DFT results

RPBE ΔSCF on r2SCAN+rVV10 geometries gives an N atom (bonded to 2 C and Hf, and to Ru of the surface; one of 2 alike) of intact adsorbed Hf(NEtMe)4 on Ru(0001), with a quarter layer of O in hcp hollows (2×2) (coverage 0.57 per nm²) (remark: not checked against measurements) a core-level N 1s binding-energy shift (relative to N bonded to 2 C and Hf in gaseous Hf(NEtMe)4, after adding the adsorbate-free surface's work function) of 0.31 eV.

r2SCAN+rVV10 predicts that the band of the O-H stretch of OH bonded to Ge (one mode per cell) at the reacting site after the step H2O(g) → OH* + H* (at neighbouring atoms of two dimers in one row (bare Ge and bare Ge)) on clean Si(001)-2×1 (2.4 nm² cell) (remark: not checked against measurements; the product may have lower forms) has an IR intensity per cell from the dynamic dipole normal to the surface of 3.1 km/mol.

r2SCAN+rVV10 gives B3-type AlN with cation-site occupancies of 4.17% Zn and 4.17% Sn (zero external stress, random alloy modelled by one Al44Zn2Sn2N48 SQS) a V/N_cation of 21.25 Å3.

RPBE gives an O vacancy near the interface of nitrided SiO2 on the polar faces of 4H-SiC (0.4 Å into the amorphous SiO2 from interface 1, the Si face, (0001), of 4H-SiC against nitrided SiO2, total charge 0, reaction: Si-Si + HCl → Si-Cl + H-Si) (remark: one path at one site in one model; may include a change elsewhere in the stack; not checked against measurements) an initial-state energy relative to the isolated neutral site and gas-phase HCl of 0.85 eV, an apparent reaction barrier measured from the isolated neutral site and gaseous HCl of 1.73 eV and an energy change from the isolated neutral site and gaseous HCl to the final state of 0.13 eV.

rev-vdW-DF2 predicts that an ordered monolayer of the thiol C7H8S (R-SH → RS* + H*, R = benzyl, H* on a surface anion) on Al2O3(0001) (α phase, clean surface) (remark: this kind of calculation missed its lab check) has a surface coverage that minimizes the energy per molecule (out of 2.56, 3.41 and 5.11) of 2.56 molecules/nm².

r2SCAN with semicore states gives an O atom (bonded to 4 In at 2.07 to 2.24 Å) in amorphous indium gallium zinc oxide with an atomic ratio of In:Ga:Zn = 10:1:1 (defect-free, melt-quenched sample 7) (remark: such values missed their lab check; a learned potential made the glass) a nuclear quadrupole coupling constant C_Q of ¹⁷O of 2.19 MHz.

optB88-vdW on rev-vdW-DF2 geometries gives an ordered monolayer of the carboxylic acid C19H38O2 (R-COOH → RCOO* + ½ H2, R = octadecyl) on pristine RuAl(110) (grafting density 3.19 molecules/nm², 2 per simulation cell) (remark: this kind of calculation missed its lab check; r2SCAN+rVV10's magnetism here may be an artefact; such changes were mostly too negative; noisy by about 0.05 eV) a work function change upon coating of -1.03 eV.

LAK on r2SCAN geometries predicts that an O atom (bonded to 2 In and 2 Zn; 2.96 Å from the defect) at an O vacancy with one H 2.2 Å away (charge -1; as H on metal; the missing O was bonded to 4 Zn; the metals nearest to the vacant site are Zn at 1.6 Å, Zn at 1.6 Å, Zn at 1.9 Å, Zn at 2.3 Å and Zn at 3.4 Å) in amorphous In-Zn-O with In:Zn = 1:5 (remark: such values missed their lab check; a learned potential made the glass; it may ionize in a larger cell; metals trap two of the electrons, and in HSE06 such forms are almost never as stable as charge +1) has a nuclear quadrupole coupling constant C_Q of ¹⁷O of 2.77 MHz.

r2SCAN meta-GGA predicts that interstitial O near the interface of HfO2/SiO2 on Si(001) (0.6 Å into the Si from interface 1, the upper (001) face of Si against SiO2, bonded to 2 Si at charge 0, bonded to 2 Si at charge -2) (remark: one site in one model; its rebonding leaves an atom further out short of a bond; the defect moves or rebonds away from this site; not converged with the cell's size; its depth differs with its charge; the same calculation in HSE06 missed its lab check) has a U_eff (q = -1) of -2.13 eV.

r2SCAN+rVV10 predicts that the band of the bend of CH bonded to two C and Hf (mixed with the C-C stretch of CH bonded to two C and Hf; the highest in wavenumber of 7 such; 2 modes per cell) at the reacting site after the step O-H* + Hf(MeCp)2Me(OMe) → O-Hf(MeCp)Me(OMe)* + MeCpH on α-cristobalite SiO2(101) surface with 4.9 single silanol groups per nm² (1.6 nm² supercell) (remark: such values missed their lab check in r2SCAN+rVV10; the product may have lower forms) has an intensity-weighted band centre (harmonic) of 1426 1/cm.

vdW-DF2 predicts that CoCp(CO)2 adsorbed on W(110), with half a layer of O in threefold hollows (2×1) (coverage 0.88 per nm², reacted: split into CoC6H5O (on W) and CO (on W), 1 Co-C bond opened) (remark: not checked against measurements; other products may be lower) has an energy of reactive adsorption from the gas phase, negative for exothermic adsorption of -0.44 eV.

r2SCAN on r2SCAN+rVV10 geometries predicts that a C atom (in C2H6N; bonded to 3 H and N) of reacted SiMe2(NMe2)2 (split into C4H10NSi (on Ti), 2 × H (on Ti) and C2H6N (on Ti)) on bare Ti(0001) slab (coverage 0.84 × 10¹⁴ cm⁻²) (remark: other products may be lower) has a ground-state QTAIM charge of C of 0.38 e, a final-state partial charge on C from Bader analysis, including the charge of the core hole of -0.80 e and a screening electrons gained by the adsorbate with the core hole (Bader count, which overstates charge transfer) of 0.55.

HSE06-D3(BJ)//r2SCAN+rVV10 predicts that the reaction Ti* + 2 Al(C2H5)3(g) → [2 Al in Ti's place, with 2 C2H5 adsorbed]* + Ti(C2H5)4(g) at a top Ti atom (originally bonded to 5 O) on bare rutile TiO2(110) (1.15 nm² cell) (remark: not checked against measurements; a state may be metastable; sensitive to the slab's thickness; the new atom lies far from the old one's site) has a conversion energy ΔE_conv of -2.54 eV.

harmonic transition-state theory on RPBE//rev-vdW-DF2 gives the reaction Ir(hfac)(CO)2* → Ir(hfac)(CO)* + CO* on Ir(211) precovered with 1.1 hfac per nm² (1.82 nm² cell, hfac: hexafluoroacetylacetonate) (remark: may be too fast, as any rise to the separated fragments isn't counted) a log10(k_f/s⁻¹) at 200 °C of 12.6, a log10(k_f/s⁻¹) at 300 °C of 12.6, a log10(k_f/s⁻¹) at 400 °C of 12.7 and a log10 γ (reaction probability per gas-phase collision with the surface, no blocking by the layer, 300 °C) of 0.0.

RPBE predicts that C diffusion along the coincidence interface of Cu(111) with N-terminated wurtzite AlN(000-1) (domain-matched at 13:9 surface unit cells, 13.9° twist, AlN carrying strains of -2.2% and -2.2%) (remark: the same calculation in r2SCAN missed its lab check; an idealized interface; the cell's two interfaces act on each other across the thin layer) has an E_seg relative to the most stable bulk Cu site (negative = bound) of -0.56 eV.

HSE06 hybrid DFT predicts that a Ge dangling bond with three O back-bonds plus an added Cl atom near the interface between GeO2 and Ge(001) (within non-crystalline GeO2, 3.6 Å from interface no. 2) (remark: one site in one model; a nearby site is lower; a lower state of another sort isn't counted; the site was built around H, so may be tight; a lower structure may be missing; not checked against measurements) has an E(products) − E(reactants) for passivation by atom exchange with molecular Cl2, with ε_F at germanium midgap of -2.06 eV and a passivation reaction energy ΔE_r (products minus reactants, HCl source, 1/2 H2 by-product, E_F at mid-gap of Ge) of -1.08 eV.